Computed values

Within HSE06 hybrid DFT, Ag$_3$SiTe$_4$(100) [No. 121] (9.2 Å film) (remark: doubtful: it includes the strain energy of another functional's geometry) is found to have an E$_{surf}$ of 0.34 J/m^2.
Sn$_2$GaY$_6$(10-10) [No. 189] (14.2 Å film) was studied in optB88-vdW (remark: doubtful: it includes the strain energy of another functional's geometry), where its E$_{surf}$ equals 1.20 J/m^2.
Within HISS, Mn$_3$Hf$_2$Ge(10-10) [No. 194] (12.8 Å film) (remark: doubtful: it includes the strain energy of another functional's geometry) is found to have an E$_{surf}$ of 1.86 J/m^2.
Within HSE06 hybrid DFT, GaZnMn$_2$(110) [No. 225] (4.1 Å film) (remark: doubtful: it includes the strain energy of another functional's geometry) is found to have an E$_{surf}$ of 0.95 J/m^2.